{"compound": "rhombohedral SrCaPt₃O₈", "space_group": "No. 160", "system": "-0.8% uniaxial strain along [11-20]", "method": "GGA-PBE", "mh* (harmonic average over directions) [m_0]": 2.745, "strain energy per atom [meV/atom]": 0.466, "σ_uniaxial (tensile > 0) [GPa]": -1.207}
{"compound": "tetragonal Ca₂TiSnO₆", "space_group": "No. 123", "system": "at 6 GPa", "method": "GLLB-SC", "remark": "doubtful", "mh* (harmonic average over directions) [m_0]": 1.432}
{"compound": "rhombohedral Na₄HgAs₂", "space_group": "No. 166", "method": "r²SCAN", "mh* (harmonic average over directions) [m_0]": 0.678}
{"compound": "Mg4ZnCdO6", "space_group": "Pm", "system": "-0.5% biaxial strain in the (001) plane", "method": "GGA-PBEsol", "remark": "doubtful", "mh* (harmonic average over directions) [m_0]": 1.551}